Calculated properties

[r2SCAN shifted to the HSE06 gap] Sr2Fe2OSe2F2 in I4/mmm: absorption threshold for vertical transitions at α = 1 μm⁻¹ = 3.30 eV, calculated onset–gap separation (E_onset − E_gap) = 0.28 eV, absorption threshold for vertical transitions at α = 10 μm⁻¹ = 3.37 eV, direct-transition absorption coefficient α(589 nm) = 0.00 per μm, ideal solar conversion efficiency of a 0.5 micron thick PV cell without phonon-assisted absorption = 2.0 %
[r2SCAN+U shifted to the HSE06 gap] Sr₃YCoO₆ in R3̄c: absorption threshold for vertical transitions at α = 1 μm⁻¹ = 4.55 eV, calculated onset–gap separation (E_onset − E_gap) = 0.22 eV, absorption threshold for vertical transitions at α = 10 μm⁻¹ = 4.79 eV, direct-transition absorption coefficient α(589 nm) = 0.00 per μm, ideal solar conversion efficiency of a 0.5 micron thick PV cell without phonon-assisted absorption = 0.0 %
[r2SCAN+rVV10 shifted to the HSE06 gap] C3H6NNaO4 in P21/c: absorption threshold for vertical transitions at α = 1 μm⁻¹ = 5.00 eV, calculated onset–gap separation (E_onset − E_gap) = 0.01 eV, absorption threshold for vertical transitions at α = 10 μm⁻¹ = 5.06 eV, direct-transition absorption coefficient α(589 nm) = 0.00 per μm, ideal solar conversion efficiency of a 0.5 micron thick PV cell without phonon-assisted absorption = 0.0 %
[r2SCAN+U shifted to the HSE06 gap] SrCaCoF₇ in Pnma: absorption threshold for vertical transitions at α = 1 μm⁻¹ = 4.49 eV, calculated onset–gap separation (E_onset − E_gap) = 0.15 eV, absorption threshold for vertical transitions at α = 10 μm⁻¹ = 5.19 eV, direct-transition absorption coefficient α(589 nm) = 0.00 per μm, ideal solar conversion efficiency of a 0.5 micron thick PV cell without phonon-assisted absorption = 0.0 %
[r2SCAN+rVV10 shifted to the HSE06 gap] Rb₂(OH)Br in P2₁/m: absorption threshold for vertical transitions at α = 1 μm⁻¹ = 5.21 eV, calculated onset–gap separation (E_onset − E_gap) = 0.16 eV, absorption threshold for vertical transitions at α = 10 μm⁻¹ = 6.59 eV, direct-transition absorption coefficient α(589 nm) = 0.00 per μm, ideal solar conversion efficiency of a 0.5 micron thick PV cell without phonon-assisted absorption = 0.0 %
[r2SCAN shifted to the HSE06 gap] KAs4O6(N3) in P6/mmm: absorption threshold for vertical transitions at α = 1 μm⁻¹ = 4.56 eV, calculated onset–gap separation (E_onset − E_gap) = 0.44 eV, absorption threshold for vertical transitions at α = 10 μm⁻¹ = 5.01 eV, direct-transition absorption coefficient α(589 nm) = 0.00 per μm, ideal solar conversion efficiency of a 0.5 micron thick PV cell without phonon-assisted absorption = 0.0 %
[r2SCAN+U shifted to the HSE06 gap] ZnCr2TiO6 in R3: absorption threshold for vertical transitions at α = 1 μm⁻¹ = 4.00 eV, calculated onset–gap separation (E_onset − E_gap) = 0.19 eV, absorption threshold for vertical transitions at α = 10 μm⁻¹ = 4.28 eV, direct-transition absorption coefficient α(589 nm) = 0.00 per μm, ideal solar conversion efficiency of a 0.5 micron thick PV cell without phonon-assisted absorption = 0.0 %
[r2SCAN+U shifted to the HSE06 gap] Ca₃Co(SeO₃)₄ in I4₁/a: absorption threshold for vertical transitions at α = 1 μm⁻¹ = 5.27 eV, calculated onset–gap separation (E_onset − E_gap) = 0.53 eV, absorption threshold for vertical transitions at α = 10 μm⁻¹ = 6.00 eV, direct-transition absorption coefficient α(589 nm) = 0.00 per μm, ideal solar conversion efficiency of a 0.5 micron thick PV cell without phonon-assisted absorption = 0.0 %
[r2SCAN+rVV10 shifted to the HSE06 gap] C4H6CuN3 in I-42d: absorption threshold for vertical transitions at α = 1 μm⁻¹ = 3.90 eV, calculated onset–gap separation (E_onset − E_gap) = 0.21 eV, absorption threshold for vertical transitions at α = 10 μm⁻¹ = 3.99 eV, direct-transition absorption coefficient α(589 nm) = 0.00 per μm, ideal solar conversion efficiency of a 0.5 micron thick PV cell without phonon-assisted absorption = 0.1 %
[r2SCAN shifted to the HSE06 gap] Sr₂LaTaN₄ in Pmn2₁: absorption threshold for vertical transitions at α = 1 μm⁻¹ = 3.16 eV, calculated onset–gap separation (E_onset − E_gap) = 0.38 eV, absorption threshold for vertical transitions at α = 10 μm⁻¹ = 3.55 eV, direct-transition absorption coefficient α(589 nm) = 0.00 per μm, ideal solar conversion efficiency of a 0.5 micron thick PV cell without phonon-assisted absorption = 3.0 %
[r2SCAN shifted to the HSE06 gap] EuAlTeO6 in P312: absorption threshold for vertical transitions at α = 1 μm⁻¹ = 3.37 eV, calculated onset–gap separation (E_onset − E_gap) = 0.01 eV, absorption threshold for vertical transitions at α = 10 μm⁻¹ = 3.44 eV, direct-transition absorption coefficient α(589 nm) = 0.00 per μm, ideal solar conversion efficiency of a 0.5 micron thick PV cell without phonon-assisted absorption = 1.8 %
[r2SCAN+rVV10 shifted to the HSE06 gap] Rb2BeHfSe4 in Fddd: absorption threshold for vertical transitions at α = 1 μm⁻¹ = 3.69 eV, calculated onset–gap separation (E_onset − E_gap) = 0.39 eV, absorption threshold for vertical transitions at α = 10 μm⁻¹ = 3.92 eV, direct-transition absorption coefficient α(589 nm) = 0.00 per μm, ideal solar conversion efficiency of a 0.5 micron thick PV cell without phonon-assisted absorption = 0.9 %
[r2SCAN+rVV10 shifted to the HSE06 gap] C3BiH9 in P-1: absorption threshold for vertical transitions at α = 1 μm⁻¹ = 4.58 eV, calculated onset–gap separation (E_onset − E_gap) = 0.05 eV, absorption threshold for vertical transitions at α = 10 μm⁻¹ = 4.80 eV, direct-transition absorption coefficient α(589 nm) = 0.00 per μm, ideal solar conversion efficiency of a 0.5 micron thick PV cell without phonon-assisted absorption = 0.0 %
[r2SCAN+rVV10 shifted to the HSE06 gap] C₁₄H₉Cl₂NO₅ in P1̄: absorption threshold for vertical transitions at α = 1 μm⁻¹ = 3.37 eV, calculated onset–gap separation (E_onset − E_gap) = 0.02 eV, absorption threshold for vertical transitions at α = 10 μm⁻¹ = 3.42 eV, direct-transition absorption coefficient α(589 nm) = 0.00 per μm, ideal solar conversion efficiency of a 0.5 micron thick PV cell without phonon-assisted absorption = 1.8 %
[r2SCAN shifted to the HSE06 gap] Ba₃CeAl₂O₈ in P3̄m1: absorption threshold for vertical transitions at α = 1 μm⁻¹ = 3.62 eV, calculated onset–gap separation (E_onset − E_gap) = 0.34 eV, absorption threshold for vertical transitions at α = 10 μm⁻¹ = 3.97 eV, direct-transition absorption coefficient α(589 nm) = 0.00 per μm, ideal solar conversion efficiency of a 0.5 micron thick PV cell without phonon-assisted absorption = 0.8 %
[r2SCAN+U+rVV10 shifted to the HSE06 gap] KYCrCl₆ in C2/c: absorption threshold for vertical transitions at α = 1 μm⁻¹ = 3.36 eV, calculated onset–gap separation (E_onset − E_gap) = 0.06 eV, absorption threshold for vertical transitions at α = 10 μm⁻¹ = 6.31 eV, direct-transition absorption coefficient α(589 nm) = 0.00 per μm, ideal solar conversion efficiency of a 0.5 micron thick PV cell without phonon-assisted absorption = 0.3 %
[r2SCAN shifted to the HSE06 gap] Tl2InPaF8 in I-4m2: absorption threshold for vertical transitions at α = 1 μm⁻¹ = 3.62 eV, calculated onset–gap separation (E_onset − E_gap) = 0.06 eV, absorption threshold for vertical transitions at α = 10 μm⁻¹ = 3.66 eV, direct-transition absorption coefficient α(589 nm) = 0.00 per μm, ideal solar conversion efficiency of a 0.5 micron thick PV cell without phonon-assisted absorption = 0.8 %
[r2SCAN+rVV10 shifted to the HSE06 gap] Li₂BeI₄ in I4̄2m: absorption threshold for vertical transitions at α = 1 μm⁻¹ = 5.68 eV, calculated onset–gap separation (E_onset − E_gap) = 0.37 eV, absorption threshold for vertical transitions at α = 10 μm⁻¹ = 5.96 eV, direct-transition absorption coefficient α(589 nm) = 0.00 per μm, ideal solar conversion efficiency of a 0.5 micron thick PV cell without phonon-assisted absorption = 0.0 %
[r2SCAN shifted to the HSE06 gap+SOC] K₃Tl₃PbBr₈ in R3̄m: absorption threshold for vertical transitions at α = 1 μm⁻¹ = 3.91 eV, calculated onset–gap separation (E_onset − E_gap) = 0.21 eV, absorption threshold for vertical transitions at α = 10 μm⁻¹ = 3.98 eV, direct-transition absorption coefficient α(589 nm) = 0.00 per μm, ideal solar conversion efficiency of a 0.5 micron thick PV cell without phonon-assisted absorption = 0.1 %
[r2SCAN+rVV10 shifted to the HSE06 gap] NaGeBr3 in R3c: absorption threshold for vertical transitions at α = 1 μm⁻¹ = 2.86 eV, calculated onset–gap separation (E_onset − E_gap) = 0.11 eV, absorption threshold for vertical transitions at α = 10 μm⁻¹ = 3.40 eV, direct-transition absorption coefficient α(589 nm) = 0.00 per μm, ideal solar conversion efficiency of a 0.5 micron thick PV cell without phonon-assisted absorption = 5.9 %
[r2SCAN+rVV10 shifted to the HSE06 gap] YBiO₂Br₂ in P4mm: absorption threshold for vertical transitions at α = 1 μm⁻¹ = 3.92 eV, calculated onset–gap separation (E_onset − E_gap) = 0.48 eV, absorption threshold for vertical transitions at α = 10 μm⁻¹ = 4.80 eV, direct-transition absorption coefficient α(589 nm) = 0.00 per μm, ideal solar conversion efficiency of a 0.5 micron thick PV cell without phonon-assisted absorption = 0.1 %
[r2SCAN+U shifted to the HSE06 gap] Na3NiO3 in P-1: absorption threshold for vertical transitions at α = 1 μm⁻¹ = 3.29 eV, calculated onset–gap separation (E_onset − E_gap) = 0.12 eV, absorption threshold for vertical transitions at α = 10 μm⁻¹ = 3.58 eV, direct-transition absorption coefficient α(589 nm) = 0.00 per μm, ideal solar conversion efficiency of a 0.5 micron thick PV cell without phonon-assisted absorption = 2.4 %
[r2SCAN shifted to the HSE06 gap] Zr₂ON₂ in P1: absorption threshold for vertical transitions at α = 1 μm⁻¹ = 3.38 eV, calculated onset–gap separation (E_onset − E_gap) = 0.60 eV, absorption threshold for vertical transitions at α = 10 μm⁻¹ = 3.84 eV, direct-transition absorption coefficient α(589 nm) = 0.00 per μm, ideal solar conversion efficiency of a 0.5 micron thick PV cell without phonon-assisted absorption = 2.5 %
[r2SCAN shifted to the HSE06 gap] K₃GdSb₂O₆ in P3̄m1: absorption threshold for vertical transitions at α = 1 μm⁻¹ = 4.25 eV, calculated onset–gap separation (E_onset − E_gap) = 0.46 eV, absorption threshold for vertical transitions at α = 10 μm⁻¹ = 4.48 eV, direct-transition absorption coefficient α(589 nm) = 0.00 per μm, ideal solar conversion efficiency of a 0.5 micron thick PV cell without phonon-assisted absorption = 0.0 %
[r2SCAN shifted to the HSE06 gap] NaLa(SO₄)₂·H₂O in P3₁21: absorption threshold for vertical transitions at α = 1 μm⁻¹ = 7.76 eV, calculated onset–gap separation (E_onset − E_gap) = 0.02 eV, absorption threshold for vertical transitions at α = 10 μm⁻¹ = 7.87 eV, direct-transition absorption coefficient α(589 nm) = 0.00 per μm, ideal solar conversion efficiency of a 0.5 micron thick PV cell without phonon-assisted absorption = 0.0 %
[r2SCAN+rVV10 shifted to the HSE06 gap] C₁₀H₁₄N₃O₈P in P1̄: absorption threshold for vertical transitions at α = 1 μm⁻¹ = 3.02 eV, calculated onset–gap separation (E_onset − E_gap) = 0.00 eV, absorption threshold for vertical transitions at α = 10 μm⁻¹ = 3.06 eV, direct-transition absorption coefficient α(589 nm) = 0.00 per μm, ideal solar conversion efficiency of a 0.5 micron thick PV cell without phonon-assisted absorption = 4.3 %
[r2SCAN+rVV10 shifted to the HSE06 gap] K₂BeGeSe₄ in I4̄: absorption threshold for vertical transitions at α = 1 μm⁻¹ = 3.15 eV, calculated onset–gap separation (E_onset − E_gap) = 0.29 eV, absorption threshold for vertical transitions at α = 10 μm⁻¹ = 3.39 eV, direct-transition absorption coefficient α(589 nm) = 0.00 per μm, ideal solar conversion efficiency of a 0.5 micron thick PV cell without phonon-assisted absorption = 3.0 %
[r2SCAN shifted to the HSE06 gap] NaCd2AlS4 in I-42m: absorption threshold for vertical transitions at α = 1 μm⁻¹ = 3.23 eV, calculated onset–gap separation (E_onset − E_gap) = 0.16 eV, absorption threshold for vertical transitions at α = 10 μm⁻¹ = 4.17 eV, direct-transition absorption coefficient α(589 nm) = 0.00 per μm, ideal solar conversion efficiency of a 0.5 micron thick PV cell without phonon-assisted absorption = 2.7 %
[r2SCAN+rVV10 shifted to the HSE06 gap] K₄Br₂ClF in Imma: absorption threshold for vertical transitions at α = 1 μm⁻¹ = 5.64 eV, calculated onset–gap separation (E_onset − E_gap) = 0.18 eV, absorption threshold for vertical transitions at α = 10 μm⁻¹ = 7.16 eV, direct-transition absorption coefficient α(589 nm) = 0.00 per μm, ideal solar conversion efficiency of a 0.5 micron thick PV cell without phonon-assisted absorption = 0.0 %
[r2SCAN+rVV10 shifted to the HSE06 gap] Cs4Ca3Cl10 in I4/mmm: absorption threshold for vertical transitions at α = 1 μm⁻¹ = 6.83 eV, calculated onset–gap separation (E_onset − E_gap) = 0.18 eV, absorption threshold for vertical transitions at α = 10 μm⁻¹ = 7.33 eV, direct-transition absorption coefficient α(589 nm) = 0.00 per μm, ideal solar conversion efficiency of a 0.5 micron thick PV cell without phonon-assisted absorption = 0.0 %
[r2SCAN+U+rVV10 shifted to the HSE06 gap] Cs₃AgMn₂Br₈ in P3̄m1: absorption threshold for vertical transitions at α = 1 μm⁻¹ = 4.30 eV, calculated onset–gap separation (E_onset − E_gap) = 0.55 eV, absorption threshold for vertical transitions at α = 10 μm⁻¹ = 5.00 eV, direct-transition absorption coefficient α(589 nm) = 0.00 per μm, ideal solar conversion efficiency of a 0.5 micron thick PV cell without phonon-assisted absorption = 0.0 %
[r2SCAN+rVV10 shifted to the HSE06 gap] C₄H₁₂CuN₁₀O₈ in P2₁/c: absorption threshold for vertical transitions at α = 1 μm⁻¹ = 2.86 eV, calculated onset–gap separation (E_onset − E_gap) = 0.05 eV, absorption threshold for vertical transitions at α = 10 μm⁻¹ = 3.62 eV, direct-transition absorption coefficient α(589 nm) = 0.00 per μm, ideal solar conversion efficiency of a 0.5 micron thick PV cell without phonon-assisted absorption = 4.3 %